DFT results

solid Hf2(C6H15NSi)2(NMe2)4 (C6H15NSi has SMILES CC[Si]([N-2])(CC)CC), hypothetical molecular crystal isostructural with its titanium counterpart, space group P21/c, 2 formula units per primitive cell by rev-vdW-DF2 => mean bond length ⟨d(Hf–N)⟩ 2.047 Å, mean Hf···Hf distance of bridged pairs 3.034 Å, shortest non-bonded C...H distance between molecules 2.68 Å, shortest intermolecular H···H distance 2.17 Å, shortest intermolecular C···C distance 3.65 Å